Simulation summary

marcasite-type RuP2 (Pnnm) by r2SCAN → ΘD (elastic) 668.8 K
Ga4PAs2Sb (Pm) by PET-MAD-S 1.6 (machine-learned potential) → ΘD (elastic) 317.4 K
NbSi3C2Ge2 (Amm2) by GFN1-xTB (tight binding) (remark: doubtful: it relaxed to a cell whose proportions differ from the given one's by over 8%) → ΘD (elastic) 364.3 K
WSiC2 (P3m1) by PBE → ΘD (elastic) 543.3 K
LuScTa2O8 (P2) by PBEsol → ΘD (elastic) 411.0 K
HfZrCN (P4/mmm) by PBE → ΘD (elastic) 612.5 K
Mg3P2 (P-3m1) by PBEsol → ΘD (elastic) 446.5 K
Al2PAs (Cm) by GFN1-xTB (tight binding) → ΘD (elastic) 394.3 K
CuPt-ordered Ga2PAs by PBEsol → ΘD (elastic) 377.7 K
B2NP (P3m1) by r2SCAN → ΘD (elastic) 1255 K
CdGaAlSe4 (I-4) by LDA → ΘD (elastic) 239.7 K
Mg2CdHg2Te5 (I-4m2) by LDA → ΘD (elastic) 157.7 K
ScLuO3 (P21/m) by PBEsol → ΘD (elastic) 369.4 K
GaInPSb (Pmm2) by MACE-MPA-0 (machine-learned potential) → ΘD (elastic) 239.0 K
YScGaN3 (P3m1) by PBEsol → ΘD (elastic) 547.6 K
KSr2AsCl2 (P-6m2) by PBE+D3(BJ) → ΘD (elastic) 221.9 K
CrH2 (Fm-3m) by PBE (remark: not the ground state) → ΘD (elastic) 799.4 K
WTaC2 (P4/mmm), in the NbTaC2 lattice by PBE → ΘD (elastic) 529.1 K
In7P6As (Cm) by GFN1-xTB (tight binding) → ΘD (elastic) 247.3 K
Ga2NP (P-4m2) by LDA → ΘD (elastic) 499.6 K
ThAl2 (P6/mmm) by PBEsol → ΘD (elastic) 347.3 K
Ga3AlO6 (R3) by r2SCAN → ΘD (elastic) 698.4 K
AuAg (P-6m2) by LDA → ΘD (elastic) 202.8 K
TaN (P63/mmc) by PBEsol → ΘD (elastic) 583.2 K
InSc2F9 (Cmmm) by PBEsol → ΘD (elastic) 467.3 K
Pd3Fe (Pmmn) by MEAM (force field) → ΘD (elastic) 284.3 K
SnSi11 (Cm) by PET-OMat-S (machine-learned potential) → ΘD (elastic) 527.6 K
In5GaN6 (Pmm2) by GFN1-xTB (tight binding) → ΘD (elastic) 307.3 K
lonsdaleite (C) (P63/mmc) by LDA → ΘD (elastic) 2278 K; vs lab value: C (diamond, Fd-3m): Debye temperature = 1860 K (approximate value)
AlNbO4 (P2/c) by PBEsol → ΘD (elastic) 657.1 K
Mg3PtSe2Te2 (Pmmm) by PBEsol → ΘD (elastic) 264.6 K
In2GaAlSb4 (Cm) by PBE → ΘD (elastic) 220.6 K